First-principles data

Calculations on La₈Rh₃Pt₂ [C2/m] with r2SCAN yield a N(EF) with SOC of 0.76 per eV per atom and an E_coh with spin-orbit coupling of 5.12 eV per atom.

With r2SCAN, we obtain for Pd₆PtAu [P4/mmm] a N(EF) with SOC of 1.43 per eV per atom.

With r2SCAN, we obtain for Ba₃RhPt₆B₂ [R-3m] a N(EF) with SOC of 0.42 per eV per atom.

With r2SCAN, we obtain for ScPtSi [P-6m2] a N(EF) with SOC of 0.34 per eV per atom and an E_coh with spin-orbit coupling of 5.79 eV per atom.

With r²SCAN+rVV10, we obtain for La₃BiSb₂ [Immm] a N(EF) with SOC of 0.12 per eV per atom.

Calculations on Ti₅Sb [P-62m] with r2SCAN yield a N(EF) with SOC of 1.00 per eV per atom.

Calculations on AuGaBr₅ [C2/c] with r²SCAN+rVV10 yield a N(EF) with SOC of 0.05 per eV per atom.

With r²SCAN+rVV10, we obtain for NiPtTe4 [P2/m] a N(EF) with SOC of 0.49 per eV per atom.